Simulation summary

Crystal; Symmetry; Functional; Volume [Å3/atom]
orthorhombic Hg₃S₂Se; No. 44; HSE06; 27.1